At the r²SCAN level, SnO2 (P42/mnm) with a substitutional niobium concentration of 1.1×10²¹ cm⁻³ (4.17% of the tin positions) (periodic array of neutral dopants, at the undoped r2SCAN lattice, site symmetry mmm) (remark: not checked against measurements) shows an avg. NN bond length at the Nb atom of 2.039 Å, a distance from Nb to its closest neighboring atom of 2.022 Å, a longest first-neighbour distance around the niobium atom of 2.047 Å, a magnitude of the Nb off-centring from the lattice site of 0.00 Å, a magnetic moment per impurity atom of 0.83 Bohr magnetons and a mean bond distance between the atom to be replaced and its first neighbours in the perfect host crystal of 2.064 Å.

According to r²SCAN, wurtzite Al0.75Sc0.25N containing 16.7 at.% gallium relative to total cations (fully relaxed, single Al28Sc12Ga8N48 SQS, single domain) (remark: not checked against measurements) has a piezoelectric coefficient e33 of 1.94 C/m2, a piezoelectric coefficient e31 of -0.64 C/m2, a piezoelectric coefficient e15 of -0.26 C/m2 and a piezoelectric modulus e31,f of a laterally clamped film of -1.56 C/m2.